AgLaO3 [Pbcm] | DFT (PBE) | volume 15 Å³/atom